* amorphous Ga-Zn-O with Ga:Zn = 1:1, Ga atom (bonded to 4 O at 1.81 to 1.89 Å) (the lower in coupling of 2 such), defect-free, quenched sample 5: r2SCAN with semicore states (remark: such values missed their lab check; a learned potential made the glass) ⁷¹Ga quadrupole coupling constant (C_Q) -16.1 MHz
* amorphous In-Ga-O with In:Ga = 1:2, Ga atom (bonded to 5 O; 3.12 Å from the defect) at interstitial H (charge -1; as H on metal; nearest metals Ga at 1.7 Å, In at 2.1 Å, Ga at 2.5 Å, Ga at 3.1 Å and Ga at 3.4 Å): LAK on r2SCAN geometries (remark: such values missed their lab check; a learned potential made the glass; usually not the lowest form at this charge) ⁷¹Ga quadrupole coupling constant (C_Q) 15.5 MHz
* amorphous In-Ga-Zn oxide (In:Ga:Zn = 1:2:1), Ga atom (bonded to 4 O at 1.82 to 1.92 Å) (the higher in coupling of 2 such), defect-free, quenched sample 6: r2SCAN with semicore states (remark: such values missed their lab check; a learned potential made the glass) ⁷¹Ga quadrupole coupling constant (C_Q) 26.7 MHz
* amorphous Ga-Zn-O with Ga:Zn = 2:1, Ga atom (bonded to 4 O at 1.82 to 1.92 Å), defect-free, quenched sample 5: LAK on r2SCAN geometries (remark: such values missed their lab check; a learned potential made the glass; the sign means little, as η is near 1) ⁷¹Ga quadrupole coupling constant (C_Q) -20.9 MHz
* amorphous In-Ga-Zn oxide (In:Ga:Zn = 2:3:1), Ga atom (bonded to 4 O; 3.04 Å from the defect) at interstitial H (charge -1; as a hydroxyl; nearest metals Zn at 2.4 Å, Ga at 2.6 Å, In at 2.7 Å, In at 2.8 Å and Ga at 3.0 Å): r2SCAN (remark: such values missed their lab check; a learned potential made the glass; it may ionize in a larger cell; metals trap two of the electrons, and in HSE06 such forms are almost never as stable as charge +1) ⁷¹Ga quadrupole coupling constant (C_Q) 24.1 MHz, quadrupolar asymmetry 0.65
* amorphous In-Ga-Zn oxide (In:Ga:Zn = 1:4:1), Ga atom (bonded to 4 O at 1.82 to 1.88 Å) (the 2nd highest in coupling of 3 such), defect-free, quenched sample 6: LAK on r2SCAN geometries (remark: such values missed their lab check; a learned potential made the glass; the sign means little, as η is near 1) ⁷¹Ga quadrupole coupling constant (C_Q) 11.7 MHz
* amorphous In-Ga oxide (In:Ga = 1:1), Ga atom (bonded to 5 O; 3.00 Å from the defect) at an O vacancy with one H 2.6 Å away (charge -1; as H on metal; the missing O was bonded to 2 In and 1 Ga; the metals nearest to the vacant site are Ga at 1.6 Å, In at 1.9 Å, In at 2.0 Å, Ga at 3.6 Å and In at 3.7 Å): r2SCAN (remark: such values missed their lab check; a learned potential made the glass; metals trap two of the electrons, and in HSE06 such forms are almost never as stable as charge +1) ⁷¹Ga quadrupole coupling constant (C_Q) 10.6 MHz, quadrupolar asymmetry 0.44
* amorphous phase of In-Ga-Zn-O with 3:1:1 cation stoichiometry, Ga atom (bonded to 4 O at 1.80 to 1.85 Å), defect-free, quenched sample 5: r2SCAN with semicore states (remark: such values missed their lab check; a learned potential made the glass) ⁷¹Ga quadrupole coupling constant (C_Q) -18.4 MHz
* amorphous Ga-Zn-O with Ga:Zn = 5:1, Ga atom (bonded to 5 O at 1.86 to 2.08 Å), defect-free, quenched sample 5: r2SCAN with semicore states (remark: such values missed their lab check; a learned potential made the glass) ⁷¹Ga quadrupole coupling constant (C_Q) -21.1 MHz
* amorphous In-Ga-O with In:Ga = 1:5, Ga atom (bonded to 5 O; to 4 O without the defect; 3.79 Å from the defect) at an O vacancy (charge +2; the missing O was bonded to 3 Ga; nearest metals Ga at 1.9 Å, Ga at 1.9 Å, Ga at 2.0 Å, Ga at 3.5 Å and Ga at 3.6 Å): HSE06 on r2SCAN geometries (remark: such values missed their lab check; a learned potential made the glass; the sign means little, as η is near 1) ⁷¹Ga quadrupole coupling constant (C_Q) -6.3 MHz
* amorphous In-Ga-O with In:Ga = 3:1, Ga atom (bonded to 4 O at 1.82 to 1.89 Å), defect-free, quenched sample 7: LAK on r2SCAN geometries (remark: such values missed their lab check; a learned potential made the glass; the sign means little, as η is near 1) ⁷¹Ga quadrupole coupling constant (C_Q) -12.7 MHz
* amorphous Ga-Zn-O with Ga:Zn = 1:2, Ga atom (bonded to 4 O; 3.43 Å from the defect) at interstitial H (charge -1; as H on metal; nearest metals Zn at 1.6 Å, Ga at 2.9 Å, Zn at 3.0 Å, Zn at 3.2 Å and Ga at 3.4 Å): LAK on r2SCAN geometries (remark: such values missed their lab check; a learned potential made the glass; usually not the lowest form at this charge) ⁷¹Ga quadrupole coupling constant (C_Q) 12.9 MHz
* amorphous Ga<sub>2</sub>O<sub>3</sub> (a-Ga<sub>2</sub>O<sub>3</sub>), Ga atom (bonded to 4 O at 1.80 to 1.85 Å) (the lower in coupling of 2 such), defect-free, quenched sample 6: LAK on r2SCAN geometries (remark: such values missed their lab check; a learned potential made the glass) ⁷¹Ga quadrupole coupling constant (C_Q) -12.2 MHz
* amorphous phase of In-Ga-Zn-O with 2:1:1 cation stoichiometry, Ga atom (bonded to 4 O; 3.45 Å from the defect) at an O vacancy with one H 2.1 Å away (charge -1; as H on metal; the missing O was bonded to 2 In and 1 Ga; the metals nearest to the vacant site are Ga at 1.5 Å, In at 1.7 Å, In at 2.3 Å, Ga at 3.8 Å and In at 3.9 Å): LAK on r2SCAN geometries (remark: such values missed their lab check; a learned potential made the glass; metals trap two of the electrons, and in HSE06 such forms are almost never as stable as charge +1) ⁷¹Ga quadrupole coupling constant (C_Q) 20.0 MHz
* amorphous phase of In-Ga-Zn-O with 3:2:1 cation stoichiometry, Ga atom (bonded to 4 O at 1.79 to 1.86 Å), defect-free, quenched sample 4: LAK on r2SCAN geometries (remark: such values missed their lab check; a learned potential made the glass) ⁷¹Ga quadrupole coupling constant (C_Q) 11.3 MHz
* amorphous phase of In-Ga-Zn-O with 4:1:1 cation stoichiometry, Ga atom (bonded to 4 O at 1.83 to 1.86 Å), defect-free, quenched sample 7: r2SCAN with semicore states (remark: such values missed their lab check; a learned potential made the glass) ⁷¹Ga quadrupole coupling constant (C_Q) 7.3 MHz
* amorphous In-Ga-O with In:Ga = 2:1, Ga atom (bonded to 5 O; 3.76 Å from the defect) at an O vacancy (charge 0; the missing O was bonded to 2 In and 2 Ga; nearest metals In at 1.8 Å, Ga at 1.8 Å, In at 2.1 Å, Ga at 2.3 Å and Ga at 3.7 Å): LAK on r2SCAN geometries (remark: such values missed their lab check; a learned potential made the glass; the sign means little, as η is near 1) ⁷¹Ga quadrupole coupling constant (C_Q) 11.2 MHz
* amorphous phase of In-Ga-Zn-O with 1:3:2 cation stoichiometry, Ga atom (bonded to 4 O; 3.54 Å from the defect) at an O vacancy with one H 2.5 Å away (charge -1; as H on metal; the missing O was bonded to 2 In, 1 Ga and 1 Zn; the metals nearest to the vacant site are In at 1.8 Å, In at 1.9 Å, Ga at 2.3 Å, Zn at 2.5 Å and Zn at 3.7 Å): LAK on r2SCAN geometries (remark: such values missed their lab check; a learned potential made the glass; metals trap two of the electrons, and in HSE06 such forms are almost never as stable as charge +1) ⁷¹Ga quadrupole coupling constant (C_Q) -8.8 MHz
* amorphous phase of In-Ga-Zn-O with 1:1:2 cation stoichiometry, Ga atom (bonded to 4 O at 1.79 to 2.00 Å), defect-free, quenched sample 7: r2SCAN with semicore states (remark: such values missed their lab check; a learned potential made the glass) ⁷¹Ga quadrupole coupling constant (C_Q) 29.6 MHz